DFT results

α-quartz SiO2(0001) with 9.7 geminal silanols per nm², etch step (*O)Si(OH)3 + H2O(g) → *OH + Si(OH)4(g) (H2O breaking the last Si-O back bond; once the site has reacted with 1 H2O), 1.44 nm² cell by rev-vdW-DF2//r2SCAN+rVV10 (remark: not checked against measurements) => ΔE_ads prior to reaction (< 0 when bound) -0.65 eV, relative energy of the separated products (separated reactants = 0) 1.03 eV, ΔE on going from isolated reactants to isolated products at the preferred site among those tested 0.77 eV, adsorbed product complex energy with respect to the isolated reactants -0.35 eV
Cl-covered Si(001)-2×1, strained by +3.0% in its plane, reaction H(g) + Cl* → HCl(g) (abstraction by a radical) at a surface Si atom, 2.51 nm² cell by HSE06-D3(BJ)//r2SCAN+rVV10 with a ωB97M-V cluster correction (remark: not checked against measurements) => adsorption energy of the reactant before it reacts (negative values mean binding) 0.01 eV, reaction energy after desorption of the gaseous product, relative to the separated reactants -0.30 eV, product-complex energy relative to the separated reactants (products adsorbed, not yet desorbed) -0.54 eV, desorption energy of the gas-phase product 0.24 eV